With hybrid DFT (HSE06), we obtain for gallium substituting for silicon (5-fold site) in La<sub>2</sub>VIr<sub>4</sub>Si<sub>3</sub> in P-4m2 (on 1 of 9 sublattice sites) a density of states within about 0.4 eV of the Fermi level of 0.410 states/eV per atom, a spin polarisation near the Fermi level of -8.37 %, a net spin moment of the cell of 5.168 μB and a largest spin moment on one atom of 1.558 μB. Calculations on hafnium substituting for zirconium (8-fold site) in Zr<sub>5</sub>Pb<sub>3</sub> in P6<sub>3</sub>/mcm (on 1 of 20 sublattice sites) with hybrid DFT (HSE06) yield a substitution energy of 0.39 eV. With DFT (r2SCAN), we obtain for LaCrF6 in Fm-3m (remark: doubtful) a hole mass (harmonic mean over directions) of 8.626 m_e. With DFT (r2SCAN), we obtain for the (110) Mg<sub>2</sub>Hf<sub>2</sub>Ti surface in I4/mmm (film thickness 6.4 Å) a surface energy of 1.57 J/m2.